## Ni2Si2Zr (space group I4/mmm, tetragonal), (103) facet
RPBE results
adsorption energy of whole H2 in RPBE: -0.16 eV